Relaxed structures from a DFT study of the etch step (*NH)2(*O)SiF + HF(g) + H2O(g) → (*NH)(*O)SiF2 + *NH2 + H2O(g) (HF breaking the Si-N back bond, with H2O as the proton's relay) on amorphous Si2N2O with 1.7 NH2, 3.4 OH and 3.4 NH per nm²

They can include metastable forms, forms that only their symmetry keeps from distorting, and reference structures, such as a clean host or a free molecule. Many lattices were held, and may come from another functional. Learned potentials proposed many of the starting structures, and made any amorphous part.

A slab (2 F, 26 H, 38 N, 18 O and 35 Si atoms), relaxed in r2SCAN+rVV10 with the first 43 atoms held:
119
Lattice="10.922 0 0 0.0679 10.7905 0 0 0 27.5" pbc="T T F"
H 0.708 9.594 6
H 10.115 7.177 6.79
N 0.896 10.101 6.853
H 7.609 5.787 6.981
H 4.85 7.588 7.139
H 3.106 3.447 7.18
H 0.412 4.178 7.151
H 6.426 8.573 7.28
H 3.903 5.499 7.486
H 7.761 3.693 7.649
O 9.733 1.228 7.785
H 4.053 0.94 7.923
N 7.094 8.241 7.956
Si 10.594 10.637 7.956
N 2.712 3.195 8.079
Si 4.576 6.609 8.206
Si 7.427 6.565 8.23
Si 10.137 7.73 8.165
N 9.49 9.339 8.226
N 7.232 0.273 8.261
Si 1.631 9.395 8.302
H 3.095 9.39 8.338
N 7.762 3.069 8.437
Si 1.142 3.917 8.402
H 6.286 0.528 8.525
Si 8.35 1.501 8.583
N 0.922 7.84 8.628
Si 3.59 1.934 8.909
Si 7.85 9.495 8.861
N 6.018 6.035 9.082
N 8.939 6.819 9.06
N 0.775 10.541 9.269
N 3.588 7.161 9.469
O 0.424 2.97 9.571
N 1.164 5.246 9.554
Si 1.85 6.815 9.665
O 4.874 2.335 9.835
O 2.588 1.441 10.069
Si 8.107 3.356 10.133
N 8.503 1.684 10.305
N 9.365 4.446 10.44
Si 9.002 6.091 10.548
Si 0.161 4.258 10.594
Si 1.458 0.44 10.609
N 7.653 9.658 10.609
Si 6.162 5.465 10.727
N 6.685 3.827 10.956
Si 3.832 7.171 11.188
Si 7.769 0.535 11.253
Si 5.563 2.568 11.291
O 10.339 6.603 11.29
N 2.102 7.251 11.348
O 2.452 10.031 11.267
N 7.522 6.309 11.38
O 4.792 5.882 11.495
N 0.439 1.041 11.892
N 6.262 1.105 11.959
O 4.388 8.363 12.147
Si 1.804 8.778 12.063
N 0.134 9.105 12.067
O 4.596 3.363 12.312
N 0.416 4.02 12.327
Si 7.962 9.207 12.317
Si 10.422 7.638 12.549
N 8.801 10.726 12.533
Si 10.47 10.611 12.683
Si 0.828 2.419 12.881
Si 7.996 6.412 13.023
N 8.823 7.911 12.966
N 2.449 2.237 13.35
Si 5.913 0.157 13.423
N 6.627 9.324 13.402
Si 3.686 3.363 13.624
Si 10.724 5.074 13.715
N 0.361 6.74 13.704
N 2.304 8.675 13.716
Si 3.979 8.97 13.663
N 4.303 10.679 13.745
N 8.971 5.163 13.766
O 3.208 4.809 14.166
N 6.829 6.449 14.245
O 10.892 2.145 14.27
O 10.733 10.457 14.304
Si 3.238 1.116 14.422
O 6.63 0.973 14.672
Si 6.445 8.092 14.702
O 6.819 3.703 14.791
Si 1.362 7.682 14.774
N 4.397 2.394 14.875
Si 7.67 5.096 14.99
N 4.774 8.229 14.965
N 0.608 4.557 15.146
Si 0.306 0.874 15.244
Si 6.046 2.367 15.248
H 4.254 7.484 15.424
N 2.004 0.656 15.51
Si 2.214 5.036 15.457
H 10.766 9.087 15.511
H 0.271 3.724 15.604
N 2.342 6.692 15.79
O 0.497 8.488 15.903
O 7.402 8.358 15.983
H 2.267 10.723 16.195
H 7.543 9.242 16.382
O 10.416 0.93 16.632
N 7.969 5.35 16.625
F 2.732 4.212 16.713
H 9.837 1.749 16.841
H 2.144 6.919 16.76
H 8.205 6.302 16.876
N 6.465 2.243 16.994
H 8.86 0.088 17.075
H 7.582 2.494 17.091
F 8.875 2.769 17.132
H 8.514 4.65 17.119
H 6.397 1.29 17.355
O 8.081 10.531 17.432
H 5.942 2.878 17.592
H 8.341 10.068 18.236

A slab (1 F, 23 H, 38 N, 17 O and 35 Si atoms), relaxed in r2SCAN+rVV10 with the first 43 atoms held:
114
Lattice="10.922 0 0 0.0679 10.7905 0 0 0 27.5" pbc="T T F"
H 0.708 9.594 6
H 10.115 7.177 6.79
N 0.896 10.101 6.853
H 7.609 5.787 6.981
H 4.85 7.588 7.139
H 3.106 3.447 7.18
H 0.412 4.178 7.151
H 6.426 8.573 7.28
H 3.903 5.499 7.486
H 7.761 3.693 7.649
O 9.733 1.228 7.785
H 4.053 0.94 7.923
N 7.094 8.241 7.956
Si 10.594 10.637 7.956
N 2.712 3.195 8.079
Si 4.576 6.609 8.206
Si 7.427 6.565 8.23
Si 10.137 7.73 8.165
N 9.49 9.339 8.226
N 7.232 0.273 8.261
Si 1.631 9.395 8.302
H 3.095 9.39 8.338
N 7.762 3.069 8.437
Si 1.142 3.917 8.402
H 6.286 0.528 8.525
Si 8.35 1.501 8.583
N 0.922 7.84 8.628
Si 3.59 1.934 8.909
Si 7.85 9.495 8.861
N 6.018 6.035 9.082
N 8.939 6.819 9.06
N 0.775 10.541 9.269
N 3.588 7.161 9.469
O 0.424 2.97 9.571
N 1.164 5.246 9.554
Si 1.85 6.815 9.665
O 4.874 2.335 9.835
O 2.588 1.441 10.069
Si 8.107 3.356 10.133
N 8.503 1.684 10.305
N 9.365 4.446 10.44
Si 9.002 6.091 10.548
Si 0.161 4.258 10.594
Si 1.459 0.439 10.608
N 7.651 9.661 10.609
Si 6.164 5.467 10.73
N 6.687 3.829 10.954
Si 3.832 7.172 11.186
Si 7.764 0.541 11.259
Si 5.562 2.573 11.291
O 10.338 6.607 11.29
N 2.101 7.252 11.348
O 2.452 10.031 11.264
N 7.525 6.309 11.392
O 4.797 5.891 11.499
N 0.437 1.04 11.889
N 6.266 1.118 11.977
O 4.386 8.369 12.139
Si 1.805 8.779 12.063
N 0.135 9.108 12.075
O 4.578 3.383 12.278
N 0.421 4.021 12.322
Si 7.959 9.207 12.313
N 8.798 10.726 12.535
Si 10.424 7.639 12.551
Si 10.466 10.614 12.682
Si 0.839 2.42 12.867
Si 8.009 6.412 13.036
N 8.826 7.915 12.971
N 2.453 2.238 13.338
Si 5.915 0.171 13.446
N 6.624 9.325 13.395
Si 3.703 3.36 13.613
Si 10.738 5.071 13.71
N 0.362 6.739 13.705
N 2.306 8.675 13.714
Si 3.981 8.971 13.656
N 4.303 10.673 13.74
N 8.982 5.153 13.762
O 3.225 4.809 14.155
O 10.901 2.148 14.26
N 6.871 6.453 14.293
O 10.714 10.471 14.315
Si 3.256 1.126 14.412
O 6.617 0.943 14.725
Si 6.444 8.097 14.689
N 4.417 2.383 14.832
O 6.816 3.677 14.803
Si 1.369 7.68 14.772
N 4.775 8.209 14.949
Si 7.684 5.047 14.984
N 0.624 4.555 15.14
Si 0.342 0.879 15.226
Si 6.047 2.346 15.357
Si 2.235 5.033 15.446
H 4.25 7.466 15.406
N 2.022 0.661 15.506
H 0.345 3.669 15.535
H 10.778 9.092 15.521
N 2.352 6.69 15.782
O 0.506 8.484 15.902
O 7.395 8.49 15.968
H 7.471 9.438 16.121
H 2.29 10.729 16.191
N 8.056 5.218 16.62
O 10.522 1.001 16.662
H 9.562 1.083 16.651
F 2.745 4.206 16.701
H 2.165 6.915 16.755
H 8.536 6.053 16.928
N 6.385 2.265 17.031
H 8.303 4.41 17.172
H 6.057 1.449 17.531
H 6.163 3.09 17.575

A slab (2 F, 26 H, 38 N, 18 O and 35 Si atoms), relaxed in r2SCAN+rVV10 with the first 43 atoms held:
119
Lattice="10.922 0 0 0.0679 10.7905 0 0 0 27.5" pbc="T T F"
H 0.708 9.594 6
H 10.115 7.177 6.79
N 0.896 10.101 6.853
H 7.609 5.787 6.981
H 4.85 7.588 7.139
H 3.106 3.447 7.18
H 0.412 4.178 7.151
H 6.426 8.573 7.28
H 3.903 5.499 7.486
H 7.761 3.693 7.649
O 9.733 1.228 7.785
H 4.053 0.94 7.923
N 7.094 8.241 7.956
Si 10.594 10.637 7.956
N 2.712 3.195 8.079
Si 4.576 6.609 8.206
Si 7.427 6.565 8.23
Si 10.137 7.73 8.165
N 9.49 9.339 8.226
N 7.232 0.273 8.261
Si 1.631 9.395 8.302
H 3.095 9.39 8.338
N 7.762 3.069 8.437
Si 1.142 3.917 8.402
H 6.286 0.528 8.525
Si 8.35 1.501 8.583
N 0.922 7.84 8.628
Si 3.59 1.934 8.909
Si 7.85 9.495 8.861
N 6.018 6.035 9.082
N 8.939 6.819 9.06
N 0.775 10.541 9.269
N 3.588 7.161 9.469
O 0.424 2.97 9.571
N 1.164 5.246 9.554
Si 1.85 6.815 9.665
O 4.874 2.335 9.835
O 2.588 1.441 10.069
Si 8.107 3.356 10.133
N 8.503 1.684 10.305
N 9.365 4.446 10.44
Si 9.002 6.091 10.548
Si 0.161 4.258 10.594
Si 1.455 0.442 10.609
N 7.655 9.654 10.615
Si 6.159 5.463 10.726
N 6.684 3.826 10.956
Si 3.833 7.18 11.188
Si 7.769 0.534 11.255
Si 5.562 2.564 11.294
O 10.338 6.609 11.286
N 2.102 7.258 11.347
O 2.449 10.034 11.267
N 7.52 6.31 11.374
O 4.793 5.891 11.498
N 0.44 1.044 11.892
N 6.259 1.097 11.956
O 4.388 8.379 12.143
Si 1.798 8.783 12.064
N 0.128 9.111 12.078
O 4.61 3.362 12.329
N 0.43 4.02 12.321
Si 7.967 9.211 12.328
Si 10.422 7.64 12.549
N 8.801 10.729 12.538
Si 10.471 10.621 12.698
Si 0.84 2.417 12.881
Si 7.998 6.404 13.01
N 8.822 7.905 12.97
Si 5.921 0.174 13.443
N 2.459 2.234 13.354
N 6.641 9.33 13.435
Si 3.694 3.361 13.639
N 8.981 5.149 13.732
Si 10.741 5.068 13.698
N 0.365 6.736 13.695
N 2.297 8.684 13.716
Si 3.97 8.981 13.661
N 4.312 10.685 13.77
O 3.207 4.809 14.171
N 6.847 6.431 14.246
O 10.891 2.162 14.262
O 10.738 10.482 14.319
Si 3.239 1.123 14.448
O 6.646 1.026 14.652
Si 6.422 8.068 14.681
Si 1.355 7.687 14.771
N 4.395 2.404 14.901
N 4.759 8.197 14.939
O 6.801 3.75 14.966
Si 7.731 5.093 14.991
N 0.602 4.568 15.147
Si 0.295 0.908 15.268
Si 6.036 2.365 15.328
H 4.222 7.464 15.399
N 1.997 0.681 15.529
Si 2.211 5.041 15.46
H 10.781 9.129 15.494
H 0.275 3.722 15.592
N 2.335 6.7 15.787
O 0.457 8.471 15.884
O 7.326 8.405 16.019
H 2.198 0.035 16.285
H 7.558 7.612 16.529
N 8.261 5.462 16.564
H 9.108 6.026 16.573
O 10.434 0.988 16.657
F 2.724 4.221 16.719
H 2.158 6.935 16.759
H 9.792 1.742 16.865
H 7.565 9.815 17.034
N 6.417 2.128 17.051
H 8.45 4.63 17.129
H 7.49 2.503 17.189
F 8.787 2.791 17.211
H 6.581 1.123 17.306
H 8.547 0.061 17.47
O 7.705 10.568 17.641
H 5.795 2.574 17.719

A slab (1 F, 23 H, 38 N, 17 O and 35 Si atoms), relaxed in r2SCAN+rVV10 with the first 43 atoms held:
114
Lattice="10.922 0 0 0.0679 10.7905 0 0 0 27.5" pbc="T T F"
H 0.708 9.594 6
H 10.115 7.177 6.79
N 0.896 10.101 6.853
H 7.609 5.787 6.981
H 4.85 7.588 7.139
H 3.106 3.447 7.18
H 0.412 4.178 7.151
H 6.426 8.573 7.28
H 3.903 5.499 7.486
H 7.761 3.693 7.649
O 9.733 1.228 7.785
H 4.053 0.94 7.923
N 7.094 8.241 7.956
Si 10.594 10.637 7.956
N 2.712 3.195 8.079
Si 4.576 6.609 8.206
Si 7.427 6.565 8.23
Si 10.137 7.73 8.165
N 9.49 9.339 8.226
N 7.232 0.273 8.261
Si 1.631 9.395 8.302
H 3.095 9.39 8.338
N 7.762 3.069 8.437
Si 1.142 3.917 8.402
H 6.286 0.528 8.525
Si 8.35 1.501 8.583
N 0.922 7.84 8.628
Si 3.59 1.934 8.909
Si 7.85 9.495 8.861
N 6.018 6.035 9.082
N 8.939 6.819 9.06
N 0.775 10.541 9.269
N 3.588 7.161 9.469
O 0.424 2.97 9.571
N 1.164 5.246 9.554
Si 1.85 6.815 9.665
O 4.874 2.335 9.835
O 2.588 1.441 10.069
Si 8.107 3.356 10.133
N 8.503 1.684 10.305
N 9.365 4.446 10.44
Si 9.002 6.091 10.548
Si 0.161 4.258 10.594
Si 1.459 0.44 10.606
N 7.649 9.659 10.614
Si 6.163 5.466 10.729
N 6.687 3.829 10.956
Si 3.835 7.179 11.187
Si 7.761 0.54 11.256
Si 5.561 2.57 11.293
O 10.34 6.603 11.289
N 2.104 7.255 11.348
O 2.453 10.035 11.266
N 7.523 6.311 11.386
O 4.798 5.895 11.5
N 0.432 1.041 11.881
N 6.263 1.113 11.972
O 4.39 8.378 12.139
Si 1.807 8.782 12.062
N 0.135 9.106 12.064
O 4.579 3.381 12.282
N 0.421 4.018 12.323
Si 7.958 9.215 12.328
Si 10.423 7.641 12.545
N 8.799 10.731 12.533
Si 10.466 10.612 12.672
Si 0.836 2.413 12.866
Si 7.999 6.418 13.028
N 8.826 7.915 12.97
N 2.451 2.23 13.329
N 6.639 9.34 13.433
Si 5.928 0.189 13.466
Si 3.69 3.362 13.608
Si 10.739 5.071 13.699
N 8.981 5.154 13.75
N 0.362 6.739 13.7
N 2.307 8.682 13.714
Si 3.986 8.979 13.66
N 4.314 10.682 13.76
O 3.195 4.81 14.143
O 10.905 2.142 14.264
N 6.868 6.452 14.286
O 10.731 10.461 14.298
Si 3.253 1.131 14.422
O 6.634 1.021 14.696
Si 6.447 8.101 14.714
N 4.389 2.405 14.849
Si 1.366 7.685 14.766
O 6.738 3.749 14.899
N 4.773 8.206 14.947
Si 7.707 5.052 14.977
Si 0.338 0.865 15.226
N 0.599 4.564 15.151
Si 6.011 2.364 15.386
Si 2.218 5.036 15.442
H 4.246 7.461 15.398
N 2.019 0.672 15.517
H 0.34 3.653 15.503
H 10.762 9.089 15.514
N 2.341 6.691 15.779
O 0.483 8.472 15.895
O 7.348 8.516 16.017
H 2.295 10.771 16.23
H 7.727 7.763 16.489
H 9.545 0.855 16.638
N 8.273 5.257 16.567
O 10.503 0.952 16.654
F 2.734 4.213 16.698
H 9.236 5.547 16.687
H 2.164 6.922 16.752
N 6.289 2.2 17.064
H 8.026 4.555 17.252
H 6.302 1.254 17.422
H 5.76 2.789 17.693

A slab (2 F, 26 H, 38 N, 18 O and 35 Si atoms), relaxed in r2SCAN+rVV10 with the first 43 atoms held:
119
Lattice="10.922 0 0 0.0679 10.7905 0 0 0 27.5" pbc="T T F"
H 0.708 9.594 6
H 10.115 7.177 6.79
N 0.896 10.101 6.853
H 7.609 5.787 6.981
H 4.85 7.588 7.139
H 3.106 3.447 7.18
H 0.412 4.178 7.151
H 6.426 8.573 7.28
H 3.903 5.499 7.486
H 7.761 3.693 7.649
O 9.733 1.228 7.785
H 4.053 0.94 7.923
N 7.094 8.241 7.956
Si 10.594 10.637 7.956
N 2.712 3.195 8.079
Si 4.576 6.609 8.206
Si 7.427 6.565 8.23
Si 10.137 7.73 8.165
N 9.49 9.339 8.226
N 7.232 0.273 8.261
Si 1.631 9.395 8.302
H 3.095 9.39 8.338
N 7.762 3.069 8.437
Si 1.142 3.917 8.402
H 6.286 0.528 8.525
Si 8.35 1.501 8.583
N 0.922 7.84 8.628
Si 3.59 1.934 8.909
Si 7.85 9.495 8.861
N 6.018 6.035 9.082
N 8.939 6.819 9.06
N 0.775 10.541 9.269
N 3.588 7.161 9.469
O 0.424 2.97 9.571
N 1.164 5.246 9.554
Si 1.85 6.815 9.665
O 4.874 2.335 9.835
O 2.588 1.441 10.069
Si 8.107 3.356 10.133
N 8.503 1.684 10.305
N 9.365 4.446 10.44
Si 9.002 6.091 10.548
Si 0.161 4.258 10.594
Si 1.453 0.444 10.609
N 7.653 9.659 10.62
Si 6.159 5.465 10.726
N 6.687 3.829 10.955
Si 3.835 7.184 11.188
Si 7.767 0.538 11.259
Si 5.562 2.573 11.289
O 10.334 6.608 11.294
N 2.103 7.26 11.347
O 2.443 10.037 11.273
N 7.522 6.308 11.375
O 4.797 5.899 11.497
N 0.422 1.042 11.884
N 6.264 1.114 11.968
O 4.397 8.379 12.145
Si 1.795 8.782 12.068
N 0.123 9.107 12.081
O 4.583 3.393 12.275
N 0.413 4.02 12.325
Si 7.959 9.214 12.338
N 8.794 10.733 12.547
Si 10.412 7.639 12.559
Si 10.465 10.618 12.694
Si 0.824 2.415 12.87
Si 7.983 6.399 13.017
N 8.81 7.903 12.978
N 2.449 2.236 13.299
Si 5.923 0.191 13.453
N 6.648 9.346 13.46
Si 3.667 3.385 13.582
Si 10.737 5.074 13.706
N 0.361 6.741 13.704
N 2.305 8.684 13.716
Si 3.98 8.986 13.661
N 4.316 10.692 13.748
N 8.977 5.157 13.759
O 3.17 4.826 14.122
N 6.812 6.412 14.233
O 10.913 2.147 14.274
O 10.73 10.477 14.316
Si 3.248 1.143 14.393
O 6.623 1.061 14.681
Si 6.427 8.057 14.703
N 4.376 2.434 14.824
Si 1.364 7.688 14.775
O 6.83 3.729 15.011
Si 7.724 5.096 15.005
N 4.766 8.222 14.956
N 0.591 4.569 15.158
Si 0.346 0.878 15.26
Si 5.968 2.4 15.385
Si 2.213 5.039 15.444
H 4.228 7.497 15.429
N 2.04 0.682 15.494
H 0.33 3.662 15.519
H 10.793 9.127 15.512
N 2.341 6.692 15.784
H 7.773 0.318 15.864
O 0.484 8.481 15.895
O 7.35 8.33 16.036
H 2.254 0.009 16.223
H 7.78 7.507 16.361
N 8.311 5.545 16.534
O 8.129 0.037 16.729
O 10.573 0.953 16.693
F 2.742 4.192 16.672
H 9.316 5.55 16.662
H 8.004 9.868 16.719
H 9.65 0.586 16.781
H 2.178 6.924 16.76
N 6.011 2.21 17.112
H 6.741 1.576 17.44
H 7.815 5.198 17.356
H 5.126 1.88 17.485
H 6.204 3.58 17.817
F 6.331 4.477 18.227

A slab (1 F, 23 H, 38 N, 17 O and 35 Si atoms), relaxed in r2SCAN+rVV10 with the first 43 atoms held:
114
Lattice="10.922 0 0 0.0679 10.7905 0 0 0 27.5" pbc="T T F"
H 0.708 9.594 6
H 10.115 7.177 6.79
N 0.896 10.101 6.853
H 7.609 5.787 6.981
H 4.85 7.588 7.139
H 3.106 3.447 7.18
H 0.412 4.178 7.151
H 6.426 8.573 7.28
H 3.903 5.499 7.486
H 7.761 3.693 7.649
O 9.733 1.228 7.785
H 4.053 0.94 7.923
N 7.094 8.241 7.956
Si 10.594 10.637 7.956
N 2.712 3.195 8.079
Si 4.576 6.609 8.206
Si 7.427 6.565 8.23
Si 10.137 7.73 8.165
N 9.49 9.339 8.226
N 7.232 0.273 8.261
Si 1.631 9.395 8.302
H 3.095 9.39 8.338
N 7.762 3.069 8.437
Si 1.142 3.917 8.402
H 6.286 0.528 8.525
Si 8.35 1.501 8.583
N 0.922 7.84 8.628
Si 3.59 1.934 8.909
Si 7.85 9.495 8.861
N 6.018 6.035 9.082
N 8.939 6.819 9.06
N 0.775 10.541 9.269
N 3.588 7.161 9.469
O 0.424 2.97 9.571
N 1.164 5.246 9.554
Si 1.85 6.815 9.665
O 4.874 2.335 9.835
O 2.588 1.441 10.069
Si 8.107 3.356 10.133
N 8.503 1.684 10.305
N 9.365 4.446 10.44
Si 9.002 6.091 10.548
Si 0.161 4.258 10.594
Si 1.459 0.44 10.606
N 7.648 9.659 10.614
Si 6.163 5.466 10.729
N 6.686 3.829 10.955
Si 3.836 7.179 11.187
Si 7.761 0.54 11.256
Si 5.561 2.57 11.293
O 10.34 6.603 11.288
N 2.104 7.255 11.348
O 2.454 10.036 11.267
N 7.523 6.311 11.387
O 4.799 5.896 11.501
N 0.432 1.041 11.883
N 6.263 1.113 11.973
O 4.391 8.379 12.137
Si 1.807 8.782 12.062
N 0.136 9.107 12.064
O 4.58 3.381 12.284
N 0.423 4.017 12.322
Si 7.958 9.214 12.327
Si 10.424 7.641 12.545
N 8.799 10.731 12.532
Si 10.465 10.612 12.673
Si 0.837 2.413 12.867
Si 8.001 6.418 13.029
N 8.827 7.916 12.968
N 2.451 2.23 13.332
N 6.639 9.338 13.432
Si 5.929 0.187 13.466
Si 3.691 3.362 13.611
Si 10.742 5.072 13.697
N 8.984 5.154 13.746
N 0.364 6.74 13.698
N 2.308 8.682 13.713
Si 3.987 8.978 13.658
N 4.315 10.681 13.762
O 3.198 4.811 14.144
O 10.905 2.142 14.265
N 6.877 6.452 14.292
O 10.727 10.462 14.299
Si 3.253 1.13 14.423
O 6.635 1.018 14.697
Si 6.447 8.1 14.715
Si 1.367 7.685 14.765
N 4.389 2.404 14.852
O 6.737 3.746 14.876
N 4.773 8.201 14.943
Si 7.712 5.045 14.972
N 0.6 4.564 15.149
Si 0.338 0.865 15.226
Si 6.013 2.365 15.38
Si 2.219 5.036 15.442
H 4.245 7.457 15.395
N 2.017 0.668 15.515
H 0.34 3.654 15.502
H 10.771 9.097 15.508
N 2.341 6.691 15.779
O 0.483 8.473 15.892
O 7.339 8.526 16.021
H 2.293 10.762 16.223
H 7.724 7.782 16.499
H 9.546 0.878 16.643
N 8.275 5.218 16.565
O 10.507 0.953 16.656
F 2.733 4.212 16.698
H 9.233 5.52 16.694
H 2.164 6.923 16.752
N 6.308 2.215 17.057
H 8.037 4.493 17.229
H 6.33 1.271 17.421
H 5.779 2.803 17.687
